Formula & Space group & Case & Theory & Remark & Result & observed \\
\hline
ZnGa$_{2}$SiN$_{4}$ & #121 & constrained to the ZnIn$_{2}$SiN$_{4}$ lattice & r²SCAN & - & ε$_{s}$ 13 & - \\
mercury cadmium zinc telluride (HgCd$_{2}$Zn$_{3}$Te$_{6}$) & #156 & - & PBEsol & - & calculated band gap 0.4 eV & - \\
bismuth gallium aluminum antimonide (Bi$_{2}$Ga$_{2}$AlSb$_{5}$) & #160 & constrained to the In$_{2}$Ga$_{2}$AlSb$_{5}$ lattice & PBEsol & without LO-TO splitting & maximum zone-center phonon frequency (no LO-TO splitting) 308 cm⁻¹ & - \\
lanthanum sulfide (La$_{2}$S$_{3}$) & #167 & - & GW (G0W0@r²SCAN) & - & calculated band gap 4.2 eV & La2S3 (phase not stated): band gap 2.8 eV \\
Au2InAg2Sb & P-4m2 & - & PET-OMAD-S (machine-learned potential) & - & E$_{form}$ 0.0 eV/atom & - \\
Zr2AlC MAX phase & P63/mmc & - & HISS+SOC & - & electronic density of states near the Fermi level (within about 0.2 eV) 0.235 states/eV per atom & - \\
rock-salt ZrN & - & - & OFR2 & - & electronic density of states near the Fermi level (within about 0.2 eV) 0.331 states/eV per atom; average Fermi velocity 10.21 10⁵ m/s & - \\
Rh$_{3}$CuAl$_{4}$ intermetallic & #123 & - & LAK & - & electronic density of states near the Fermi level (within about 0.2 eV) 0.222 states/eV per atom & - \\
S & #154 & - & HSE06+D3 & - & calculated minimum direct band gap 3.632 eV & - \\
tin bismuth oxide (SnBi$_{4}$O$_{7}$) & #164 & - & r²SCAN+rVV10 & - & density 8.948 g/cc; average nearest-neighbor distance ⟨d$_{NN}$⟩ 2.357 Å; cell parameter a 3.620 Å; c-axis lattice parameter 17.45 Å; average first-shell bond length around the O site 2.462 Å & - \\
SrRh2B2N & I4/mmm & at 10 GPa & HSEsol & - & electronic density of states near the Fermi level (within about 0.2 eV) 0.132 states/eV per atom & - \\
magnesium zinc sulfide (MgZnS$_{2}$) & #122 & at 3 GPa & r²SCAN & - & lowest ω$_{opt}$(Γ) (< 0 if imaginary) 98.76 cm⁻¹; mean electronic dielectric constant ε$_{∞}$ 4.524; direction-averaged n(0) 2.127; double refraction (n$_{e}$ − n$_{o}$) 0.015 & - \\
YBiCu2O4 & P-3m1, No. 164 & 1/1 superlattice & PBEsol & - & electron band mass 0.60 m_e & - \\
Cs$_{3}$TaSe$_{2}$Po$_{2}$ & #42 & - & optB88-vdW & without LO-TO splitting & maximum zone-center phonon frequency (no LO-TO splitting) 272 cm⁻¹ & - \\
calcium copper phosphide (CaCu$_{4}$P$_{2}$) & #166 & -0.5% (0001) biaxial strain & PET-OMAD-S (machine-learned potential) & without LO-TO splitting & maximum zone-center phonon frequency (no LO-TO splitting) 290 cm⁻¹ & - \\
strontium thorium lithium sulfide (Sr$_{2}$ThLi$_{2}$S$_{5}$) & #12 & - & HISS+SOC & - & lowest ω$_{opt}$(Γ) (< 0 if imaginary) 66.52 cm⁻¹ & - \\